Crystal  Symmetry  System  Method  N(E) within ~0.4 eV of EF [states/eV per atom]
TiMoN2  P-6, no. 174  W on the Mo site (W_Mo) (site 1 of 3), 1 in 9  DFT-PBEsol  0.287
TiMoSi4  P2/c  -  DFT-PBE  0.400
yttrium hexaboride  Pm-3m, no. 221  -  DFT-r2SCAN  0.120
Si3GeSn2  P3m1, no. 156  -  PBE+SOC  0.045
NbPt2Si3  Pmc21  Ti substituting for Nb, 1 in 4  DFT-PBEsol  0.348
corundum-type dititanium trioxide  -  Zr on the Ti site (Zr_Ti), 25% Zr  GFN1-xTB (tight binding)  1.361
Y2BiO2  I4/mmm  S substituting for O, 25% S  RPBE  0.171
SrHg2Si2  Imm2, no. 44  Al on the Si site (Al_Si) (5-fold site), under -1.2% of biaxial strain in the (001) plane (on the ordered crystal's own axes), 25% Al  DFT-PBEsol  0.313